DFT-r2SCAN predicts that Ge2PN3 in P2_1 (remark: doubtful: the cell and its end members may not have kept one structure) has an E_mix (ref. GeN2 and GeP2, both Pa-3) of 164.6 meV/atom.